Q: What does r2SCAN give for the N<sub>O</sub>-Si<sub>Ga</sub> complex in InGaZnO<sub>4</sub> (space group P2/m, No. 10) (row-ordered Ga/Zn, charge state +2, at the O site coordinated by 2 Ga (1.90 Å) and 2 Zn (1.99–2.34 Å))?
A: The Bader charge on a single In atom at 4.1 Å from the defect centre is 1.90 e and the Bader charge on a single O atom at 4.8 Å from the defect centre is -1.26 e.